{"formula": "Ce₂InO₂(103)", "sg": "I4/mmm, no. 139", "xc": "DFT-r2SCAN", "remark": "on (103), C next to Ce, H to Ce and In", "kinetic barrier to dissociation of surface-bound CH₄ with the r2SCAN meta-GGA [eV]": 1.15, "CH₄ dissociation barrier starting from the gas-phase molecule at the r2SCAN level [eV]": 0.98, "transition-state (TS) energy for CH₄ splitting at the r2SCAN level [eV]": 0.98}
{"formula": "AgPtAsS2", "sg": "Cmc21", "case": "(010) surface", "xc": "DFT-r2SCAN", "remark": "on (010), C next to Ag, H to S", "kinetic barrier to dissociation of surface-bound CH₄ with the r2SCAN meta-GGA [eV]": 1.86, "CH₄ dissociation barrier starting from the gas-phase molecule at the r2SCAN level [eV]": 1.711, "final-state energy for CH₄ dissociation onto adjacent sites (r2SCAN) [eV]": 1.43, "transition-state (TS) energy for CH₄ splitting at the r2SCAN level [eV]": 1.71}
{"formula": "Sc6NiTe2", "sg": "P-62m", "case": "(10-10) surface", "xc": "DFT-r2SCAN", "remark": "on (10−10), next to Sc", "kinetic barrier to dissociation of surface-bound CH₄ with the r2SCAN meta-GGA [eV]": 0.59, "CH₄ dissociation barrier starting from the gas-phase molecule at the r2SCAN level [eV]": 0.478, "final-state energy for CH₄ dissociation onto adjacent sites (r2SCAN) [eV]": -1.48, "transition-state (TS) energy for CH₄ splitting at the r2SCAN level [eV]": 0.48}
{"formula": "chalcopyrite lithium gallium telluride(110)", "xc": "DFT-r2SCAN", "remark": "on (110), C next to Ga, H to Ga and Te", "kinetic barrier to dissociation of surface-bound CH₄ with the r2SCAN meta-GGA [eV]": 1.88, "CH₄ dissociation barrier starting from the gas-phase molecule at the r2SCAN level [eV]": 1.76, "transition-state (TS) energy for CH₄ splitting at the r2SCAN level [eV]": 1.76}
{"formula": "Y2Si", "sg": "Cmcm", "case": "(021) surface", "xc": "DFT-r2SCAN", "remark": "on (021), next to Y", "kinetic barrier to dissociation of surface-bound CH₄ with the r2SCAN meta-GGA [eV]": 0.66, "CH₄ dissociation barrier starting from the gas-phase molecule at the r2SCAN level [eV]": 0.41, "final-state energy for CH₄ dissociation onto adjacent sites (r2SCAN) [eV]": -1.26, "transition-state (TS) energy for CH₄ splitting at the r2SCAN level [eV]": 0.41}
{"formula": "DyGeIr(101)", "sg": "Pnma, no. 62", "xc": "DFT-r2SCAN", "remark": "on (101), C next to Dy, H to Dy and Ir", "kinetic barrier to dissociation of surface-bound CH₄ with the r2SCAN meta-GGA [eV]": 0.77, "CH₄ dissociation barrier starting from the gas-phase molecule at the r2SCAN level [eV]": 0.527, "final-state energy for CH₄ dissociation onto adjacent sites (r2SCAN) [eV]": -0.54, "transition-state (TS) energy for CH₄ splitting at the r2SCAN level [eV]": 0.53}
{"formula": "Ag₂YZn₃(112̄0)", "sg": "P6/mmm, no. 191", "xc": "DFT-r2SCAN", "remark": "on the YAg2Zn side of (11−20), C next to Y, H to Y and Zn", "kinetic barrier to dissociation of surface-bound CH₄ with the r2SCAN meta-GGA [eV]": 1.02, "CH₄ dissociation barrier starting from the gas-phase molecule at the r2SCAN level [eV]": 0.728, "final-state energy for CH₄ dissociation onto adjacent sites (r2SCAN) [eV]": -0.29, "transition-state (TS) energy for CH₄ splitting at the r2SCAN level [eV]": 0.73}
{"formula": "BaIr₂Si₂(110)", "sg": "P2₁/c, no. 14", "xc": "DFT-r2SCAN", "remark": "on (110), next to Ir", "kinetic barrier to dissociation of surface-bound CH₄ with the r2SCAN meta-GGA [eV]": 0.78, "CH₄ dissociation barrier starting from the gas-phase molecule at the r2SCAN level [eV]": 0.644, "transition-state (TS) energy for CH₄ splitting at the r2SCAN level [eV]": 0.64}